Compound	Symmetry	Case	Method	Remark	Result
reaction Ti(C6H6)2(g) + 1/2 [Al(N(CH3)2)3]2(g) + 33/2 H2(g) → TiAl(s) + 3 CH3NCH2(g) + 12 CH4(g)	-	-	optB88-vdW//rev-vdW-DF2	this method missed its lab check, putting depositions too far uphill	reaction energy (electronic) -7.82 eV; free energy of reaction, ΔGr, at 200 °C and a partial pressure of 1 bar for each gas -5.32 eV; free energy of reaction, ΔGr, at 300 °C and a partial pressure of 1 bar for each gas -5.25 eV; free energy of reaction, ΔGr, at 400 °C and a partial pressure of 1 bar for each gas -5.13 eV
additional O atom in a-TiN	-	in one cell, at the highest saddle of the easiest endless path, with nearby atoms Ti 1.90, Ti 1.95, Ti 1.97, Ti 2.13 Å away, without zero-point energy	RPBE on rescaled r2SCAN geometries	not checked against measurements; a most stable site has a host atom moved to another place, and a lower one may have been missed; for H in metallic glasses such barriers are mostly above the measured ones; a learned potential made the glass	diffusion activation energy 3.32 eV
Cu_In-H complex near the amorphous Al2O3/bixbyite In2O3(001) interface	-	in bixbyite In2O3, 3.7 Å from interface 1	hybrid DFT (HSE06)	one site in one model; this method missed its lab check	+1/0 thermodynamic transition level with respect to the VBM of bixbyite In2O3 0.99 eV
an extra Ga atom in amorphous In2O3	-	charge +3, Fermi level at mid-gap, mean over cells' lowest sites	r2SCAN+rVV10 on r2SCAN geometries	not checked against measurements; a learned potential made the glass	formation energy with μ_Ga = E(bulk Ga) -4.71 eV; dissolution energy with respect to a free Ga atom -7.74 eV
t-phase Hf0.5Zr0.5O2 (space group P42/nmc) with 6.25 cation% Ce	-	zero pressure, one Hf15Zr15Ce2O64 SQS	DFT (r2SCAN)	not checked against measurements	calculated electronic band gap (counting any defect levels) 2.7 eV
an extra Na atom in amorphous Ta3N5	-	charge +1, mean over cells	r2SCAN+rVV10 on r2SCAN geometries	not checked against measurements; a learned potential made the glass	overall barrier to travel 10 Å from the most stable position 3.91 eV
gas-phase reaction SeH(NEtMe) → SeH(NHMe) + C2H4	-	-	transition-state theory on CCSD(T)//PBE0-D3(BJ)	not checked against measurements	log10 of the first-order rate coefficient at the high-pressure limit, in s⁻¹, at 200 °C -16.5; log10 of the first-order rate coefficient at the high-pressure limit, in s⁻¹, at 300 °C -11.2; log10 of the first-order rate coefficient at the high-pressure limit, in s⁻¹, at 400 °C -7.5
aqueous cleavage of the Si-N bond of Si(NH2)2(OH)-NHSiH3 (a cluster model of silicon nitride) by NH2OH (by its O)	-	explicit solvation by 3 further H2O, 1 mol dm⁻³ etchant, by an associative mechanism	ωB97M-V/C-PCM//B3LYP-D4	this method missed its lab check; in ωB97M-V/SMD it lies below a neighboring minimum, so is no barrier from that side	Gibbs free energy change from the isolated reactants to the second transition state (hydrogen transfer) at 25 °C 33.0 kJ/mol
a-InGaZnO4 (cooling rate 270 K/ps)	-	Zn atom (bonded to 4 O at 1.90 to 2.11 Å) (the higher in coupling of 2 such), undefected host, quenched structure no. 2	HSE06 on r2SCAN geometries	such values missed their lab check; a learned potential made the glass	⁶⁷Zn quadrupole coupling constant (C_Q) 39.8 MHz
Br⁻ formation from gaseous SiH2FBr by electron-induced ion-pair dissociation, leaving SiH2F⁺	-	-	r2SCAN-D4//ωB97X-D3(BJ)	not checked against measurements	0 K thermochemical threshold energy 9.01 eV
reaction Ti(N(CH3)2)4* + H* → Ti(N(CH3)2)3* + HN(CH3)2* on Si-terminated C49-TiSi2(021) (axes a < c < b)	-	-	harmonic transition-state theory on optB88-vdW//rev-vdW-DF2	the same calculation in rev-vdW-DF2 missed its lab check on barriers; the saddle is only one stage's, and another may be higher; DFT didn't follow the whole path	log₁₀(k1/s⁻¹), forward step, per site with θ = 1 for each adsorbed reactant, T = 200 °C 3.5; log₁₀(k1/s⁻¹), forward step, per site with θ = 1 for each adsorbed reactant, T = 300 °C 5.4; log₁₀(k1/s⁻¹), forward step, per site with θ = 1 for each adsorbed reactant, T = 400 °C 6.8; log10 of the backward rate constant in site⁻¹ s⁻¹ at 300 °C and unit coverages 0.2
gaseous InCl2(Me-amd)	-	name: dichloro(N,N'-dimethylacetamidinato)indium	ωB97X-D3(BJ)	-	In partial atomic charge (Hirshfeld) 0.61 e; Hirshfeld charge on each Cl atom -0.29 e; Hirshfeld charge on the N,N'-dimethylacetamidinato ligand -0.04 e
Cl-covered Si(001)-2×1	-	reaction Ge2H6(g) + Cl* → GeH3* + GeH3Cl(g) (exchange with a surface group; the two bonds swap partners) at a surface Ge atom next to Ge, surface supercell of 2.36 nm²	RPBE//r2SCAN+rVV10	not checked against measurements	ΔE_ads before reaction (negative if bound) 0.15 eV; ΔE_rxn from the separated reactants to the separated products -0.13 eV; E(adsorbed products) − E(separated reactants), before desorption 1.06 eV
cyclo[CCHCHCH(O)CHCH](ads) + O(ads) → cyclo[CCCHCH(O)CHCH](ads) + OH(ads) on Mo(110)	-	-	RPBE//rev-vdW-DF2	-	activation energy relative to the separately adsorbed reactants 1.46 eV
Pt(111) (clean surface)	-	reaction SiMe2(NMe2)2 → C6H17N2Si* + H* (by C-H scission; SiMe2(NMe2)2 = bis(dimethylamino)dimethylsilane), supercell area of 1.07 nm²	rev-vdW-DF2//r2SCAN+rVV10	not checked against measurements; its electronic state is in doubt	energy change of reaction from isolated reactants to adsorbed products -1.84 eV
bare Si(111), with adatoms and rest atoms (2×2)	-	recoil ejection of Si from the surface, kick along the outward normal to the Si atom, which has 3 Si-Si bonds to the surface and lies 0.70 Å below the highest atom, 1.54 nm² cell at 0 K	DFT (r2SCAN)	on a coarse k-mesh that may miss the band edges	calculated initial band gap of the slab (before the kick) 0.80 eV
the sublimation 1/2 Zn2(C6H14NO)2(Et)2(s) → ZnC8H19NO(g) (C6H14NO has SMILES CC([O-])CCN(C)C)	-	molecular crystal, space group P-1, 2 formula units per primitive cell	rev-vdW-DF2	this method missed its lab check on differences between like compounds; probably too high, as the crystal has no thermal expansion or disorder; the volume may be wrong, to judge by measurements	Δ_subS at 298 K and 1 bar 237 J/(mol K)
bare W(110)	-	reaction Mo(CO)6 → Mo(CO)5* + CO* at a full inhibitor layer of benzenethiol (bound by PhSH → C6H5* + S* + ½ H2; 2.0 per nm²), 1.48 nm² cell	rev-vdW-DF2//r2SCAN+rVV10	not checked against measurements	transition-state energy referenced to the reactants at infinite separation 0.71 eV; energy barrier with respect to the adsorbed state 1.15 eV; shift of the transition-state energy by the inhibitor, inhibited less uninhibited surface, each at its best site 5.55 eV; energy change of reaction from isolated reactants to adsorbed products -1.21 eV
reaction Ti(NH2)CpCl* → TiCpCl* + NH2* on N/Ti-terminated TiN(100)	-	-	harmonic transition-state theory on rev-vdW-DF2	this method missed its lab check on barriers	log10 kf(200 °C) in s⁻¹ -0.6; log10 kf(300 °C) in s⁻¹ 1.8; log10 kf(400 °C) in s⁻¹ 3.4; log10 of the backward rate constant in site⁻¹ s⁻¹ at 300 °C and unit coverages 10.9
amorphous In-Ga-Zn oxide (In:Ga:Zn = 4:2:3)	-	In atom (neighbours O at 2.12, 2.13, 2.15 and 2.22 Å; H at 1.87 Å; nearest metal In at 3.10 Å; 1.87 Å from the defect) at an O vacancy holding one H (charge +1; as H on metal; the missing O was bonded to 2 In and 1 Zn; nearest metals In at 2.0 Å, Zn at 2.1 Å, In at 2.1 Å, Ga at 3.5 Å and In at 3.5 Å)	HSE06 ΔSCF on r2SCAN geometries	not checked against measurements; a learned potential made the glass; without the cell's charged background, about 0.2 eV higher per unit of positive charge	EB(In 3d) − ⟨EB(In 3d, defect-free film)⟩ 0.71 eV
In_n (n = 6) on O-precovered Ru(0001) (¼ ML O in hcp hollows, 2×2 periodicity)	-	lowest-lying isomer found, unreacted with the support	DFT (PBEsol)	the same calculation in r2SCAN+rVV10 missed its lab check; a larger cell may hold a lower, longer shape	binding energy per atom relative to isolated adatoms (positive = bound) 0.12 eV; reaction energy for cluster(N) → cluster(N−1) + isolated adatom, all adsorbed 0.10 eV; cohesive energy per atom of the adsorbed cluster, including its bonding to the surface, vs. free atoms (positive = bound) 3.22 eV; dissociation energy into adsorbed 4-atom and 2-atom clusters 0.05 eV; dissociation energy into adsorbed 3-atom and 3-atom clusters -0.21 eV
Al3YN4	Cm	As replacing Y, ordered alloy	DFT (r2SCAN)	-	number of unpaired electrons in the +2 charge state 0.0; number of unpaired electrons in the +1 charge state 1; number of unpaired electrons in the 0 charge state 0.0
β-trisilicon tetranitride	-	complex of an interstitial H atom and B replacing Si, M_tot = 0 μ_B at q = 0, M_tot = 1 μ_B at q = -1, metastable state at q = -1	DD-r2SCAN	it has rearranged away from the named sites; one charge is never the lowest (negative U)	(1-/0) acceptor level above the valence band 5.71 eV; (1-/0) acceptor level below the conduction band 1.25 eV
HfO2/SiO2 gate stack on Si(001)	-	Si atom (bonded to 3 Si at 2.35 to 2.42 Å; 0.0 Å from the defect's centre; 0.4 Å into the Si from the Si/SiO2 interface at the channel's lower face) at a Si dangling bond (backed by three Si) (charge -1; 0.4 Å into the Si from the Si/SiO2 interface at the channel's lower face) in a stack	PBEsol ΔSCF on HSE06 geometries	atoms' shifts narrowly missed their lab check; one small model of the interface; the frozen core made Si's shifts 12% too large in test molecules	ΔEB(Si 2p) referenced to the mean EB inside the Si without the defect -1.18 eV; initial-state term of the Si 2p XPS chemical shift, measured from the mean peak position within the Si layer of the defect-free model -1.13 eV; final-state contribution to the Si 2p core-level shift relative to the mean line inside defect-free Si -0.05 eV
interstitial H near the interface of amorphous HfO2 on amorphous SiO2	-	5.5 Å into the amorphous HfO2 from interface 2, bonded to 1 O at charge +2, bonded to 3 Hf at charge -1	HISS	one site in one model; a metastable level in HSE06; the H stays a proton, with its electrons on the stack's own atoms; the same calculation in HSE06 missed its lab check	Et − Ev (0/-1), a-HfO2 3.27 eV
bare Cu(111)	-	inhibitor layer of aniline (bound by aniline → C6H6N* + ½ H2), 1.48 nm² cell, 0.7 molecules per nm²	r2SCAN+rVV10	-	projected vdW area of the molecules per unit surface area, overlaps counted once 0.25; maximum gap diameter, d_max 8.0 Å; average adsorbate height above the surface (to the top atom of each molecule) 3.5 Å
α-quartz GeO2	P3121	interstitial Si	DFT (r2SCAN)	the spin is unsure; a lower state may be missing; the guest may have taken a host atom's site	number of unpaired electrons in the +4 charge state 0.0; number of unpaired electrons in the +3 charge state 1; number of unpaired electrons in the +2 charge state 0.0
Er-doped monoclinic ZrO2 (P21/c) with Er on 12.5% of cation sites and charge-compensating vacancies on 3.12% of O sites	-	zero pressure, one Zr28Er4O62 SQS	r2SCAN+rVV10	-	lattice angle β 98.9 degrees; unit-cell volume per cation site 35.63 Å3
WC (tungsten monocarbide)	P-6m2	Si randomly substituted for W, mean over directions with stationary atoms, defect-to-lattice-site ratio 11.8:100, or 24% of the tungsten positions	LDA + Kubo-Greenwood on PBEsol geometries	not checked against measurements; the true value may be far higher, owing to localization; some light atoms bonded to each other	residual resistivity ρ0 398 micro-ohm cm; specific residual resistivity of the defects ρ0/c 34 μΩ cm per % of sites
bare Mo(110) vs. a-SiO2 (4.1 OH/nm²)	-	initial uptake of MoCl5 after the inhibitor methanesulfonic acid (100 Pa; a full layer wherever it stays), precursor pressure of 10 Pa	transition-state theory on r2SCAN+rVV10 (no better than guessing on published processes)	this method missed its lab check on sticking probabilities; first steps on ideal surfaces, not a film's selectivity; one patch of a glass that a learned potential made; the limits are for a further step that takes 1 s or no time; the slab has a lower form; this approach missed its lab check on selectivity; uptake on Mo(110) is rough	lower bound on the uptake rate on Mo(110) relative to that on SiO2 at 250 °C, as log10 -3.8; upper limit of log10 of the uptake rate on Mo(110) over that on SiO2 at 250 °C 23.5
beta-Ga2O3	C2/m	Mn on Ga's site, charge +1, spin 3/2, on the Ga site with 6 O at a mean 2.00 Å, about Cs symmetry	DD-PBE0 on HSE06 geometries	-	total spin population on the Ga atoms 0.03 electrons; total spin population on the Mn atoms 3.00 electrons; total spin population on the O atoms -0.03 electrons
gaseous Fe(O2CH)2	-	name: bis(formato)iron	binary-encounter-Bethe (BEB) theory on Hartree-Fock orbitals with an ωB97M-V threshold	not checked against measurements; Hartree-Fock's electronic state may differ from DFT's	total ionisation cross section σ_ion for 70 eV electrons 10.6 Å²; total ionisation cross section σ_ion for 100 eV electrons 11.2 Å²; total ionisation cross section σ_ion for 200 eV electrons 10.0 Å²; total ionisation cross section σ_ion for 500 eV electrons 6.55 Å²; total ionisation cross section σ_ion for 1000 eV electrons 4.16 Å²